Simulation summary

Q: What does r2SCAN give for tetragonal AlNiLa2O6 in P4/mmm (remark: doubtful)?
A: The highest spin moment of any atom is 0.500 μ_B.

Task: estimate the PBE result for orthorhombic VTi2WO8 in Pmmm (remark: doubtful).
Answer: highest spin moment of any atom 1.277 μ_B